First-principles data

r2SCAN run on α-MoB, (105) slab finished: surface energy = 3.09 J/m²
r2SCAN run on Co4AlGe3 (R3) finished: shear modulus = 97 GPa, Young's modulus = 246 GPa
r2SCAN run on RuBe7Ge8As16 (P1), (02-1) surface finished: surface energy = 0.83 J/m²
r2SCAN run on protoenstatite (MgSiO3) finished: shear modulus = 70 GPa, Young's modulus = 174 GPa [experiment: shear modulus = 63 GPa (protoenstatite, 298 K, isotropic average); MgSiO3 (phase not stated): Young's modulus = 90 GPa (ceramic)]
r²SCAN+rVV10 run on Li2Tl2GeTe4 (Ibam), (010) surface finished: semilocal ionisation energy = 5.42 eV, semilocal electron affinity = 4.81 eV
r²SCAN+rVV10 run on AgIn4GaSe8 (P-42m) finished: volume = 27.8 Å³ per atom
r²SCAN+U run on Sc11W12MoO48 (P2/m) finished: energy of formation = -2.85 eV per atom
HSE06 run on HoY3O6 (Ia-3) (remark: 4f levels left out) finished: theoretical least direct gap = 5.62 eV, theoretical band gap with spin-orbit coupling = 5.59 eV
r²SCAN+rVV10 run on MnGa2S4 (I-4) finished: shear modulus = 25 GPa, Young's modulus = 63 GPa
r²SCAN+rVV10 run on IrAsTe (P213) finished: density = 11.09 g/cm³, energy above competing phases = -64 meV/atom, cohesive energy = 4.87 eV/atom [experiment: IrAsTe (pyrite type, Pa-3): density = 11.19 g/cm³ (298 K, X-ray density)]
r²SCAN+rVV10 run on ZnIn3AsSe4 (P1) finished: volume = 27.3 Å³ per atom
HSE06 run on Cu2CdSiTe3S (Cm) finished: theoretical least direct gap = 1.34 eV
r2SCAN run on Fe3In (Pm-3m), (221) surface finished: work function = 4.20 eV
r2SCAN run on C38-type MnAlGe finished: energy of formation = -0.20 eV per atom
r2SCAN run on WRu3Si2 (P2_1/m) finished: volume = 13.6 Å³ per atom
the study of doping limits (r²SCAN, against HSE06's band edges) run on ZnIn2SnP4 (I-42m) finished: n-type doping limit below the conduction-band bottom = 0.193 eV, p-type doping limit above the valence-band top = 0.38 eV
r2SCAN run on Y5Sn3 (P63/mcm) (remark: the magnetic order is undecided) finished: largest atomic moment = 0.04 μB, magnetisation = 0.02 T, size of the spin polarisation at Fermi level = 1 %, lead of parallel spins over the best other order = 0.0 meV per magnetic atom
r²SCAN+rVV10 run on CdGa4Sb4S (R3m), neutral S vacancy finished: change of the net moment by a vacancy = 0.00 μB
r2SCAN run on Ti2SiC MAX phase, interstitial Na (Na_i) finished: change of the cell's net moment with one Na atom added = 0.00 μB
r2SCAN run on MgVO3 (Cmcm) finished: mean surface energy of the equilibrium shape = 0.85 J/m², flatness of the equilibrium shape = 1.06, elongation of the equilibrium shape = 1.02, sphericity of the equilibrium shape = 0.90, formation energy of a 5 nm particle = -2.716 eV per atom
r2SCAN run on Zr3Cu4Si2 (P-62m) finished: shear modulus = 84 GPa, Young's modulus = 212 GPa
RPBE run on Ba2RhAg (P6_3/mmc), (0001) slab finished: adsorption energy of N by RPBE = 0.49 eV
r²SCAN+rVV10 run on AlGeSe3 (P-31m) finished: energy of formation = -0.62 eV per atom
HSE06 with spin-orbit coupling where it matters, over all directions run on pyrochlore Ca2Ta2O7 finished: mean electron mass = 0.91 electron masses
r2SCAN run on Si3C (P-4m2) finished: bulk modulus = 132 GPa
r2SCAN run on V5Mn4Os (P4/mmm), no spin finished: bulk modulus = 271 GPa
r²SCAN (on a learned potential's structures, which DFT didn't relax again where its forces were small, with any size correction from that potential's own relaxations) run on Co2Mn3O8 (Pmn21) finished: migration barrier for interstitial Cu along the easiest path = 0.478 eV
r²SCANh run on Mg4TiN4 (Cmcm) finished: net moment = 0.00 μB per atom
r²SCAN+U run on Fe10O11 (P-1) finished: density = 5.57 g/cm³, energy above competing phases = 41 meV/atom
HSE06 run on As2O5 (P41212) finished: theoretical least direct gap = 3.66 eV, theoretical band gap with spin-orbit coupling = 3.66 eV
HSE06 run on Na2CdF4 (Pbam) finished: theoretical band gap = 6.12 eV
r2SCAN run on Nd3BiTe2 (Cmmm), (010) slab finished: adsorption energy of whole H2O in r2SCAN = -0.75 eV